Simulation summary

With DFT (r2SCAN), we obtain for dolomite CaMg(CO3)2 [R-3] an elongation of the Wulff polyhedron of 1, a flatness of the equilibrium crystal habit of 1.33, an area fraction of the dominant facet family in the Wulff shape of 79 %, a Wulff-shape surface energy Σγ_hkl A<sub>hkl</sub>/ΣA_hkl of 0.60 J/m2, an E<sub>f</sub> of a 5 nm nanoparticle of -2.273 eV atom⁻¹ and a degree of sphericity of the equilibrium crystal habit of 0.862.
With DFT (r2SCAN), we obtain for Cu<sub>15</sub>Ni [P-6m2, no. 187] a formation enthalpy of 0.0 eV atom⁻¹.